Computed values

r²SCAN predicts that interstitial hydrogen near the interface between amorphous Al₂O₃ and bixbyite In₂O₃(001) (2.3 Å into the bixbyite In2O3 from interface 1, bonded to 1 O at charge +1, bonded to 2 In at charge -1) (remark: one site in one model; one charge is only metastable; its depth differs with its charge; the same calculation in HSE06 missed its lab check) has a (+1/-1) charge-transition level measured from the valence-band top of bixbyite In₂O₃ of 2.63 eV.